When the nearest metal to an H on metal at an O vacancy holding one H (charge -1; with two electrons trapped on metals) in underdense amorphous InGaZnO₄ of density 4.75 g/cm³ is calculated with HSE06 ΔSCF on r2SCAN geometries (remark: not checked against measurements; a learned potential made the glass; most sites may ionize in a larger cell; some sites include a lasting rearrangement of the glass; most sites are probably less stable than at charge +1), the Ga 2p binding energy shift scatter (1σ, 16 sites where the selected atom is Ga) is 0.29 eV.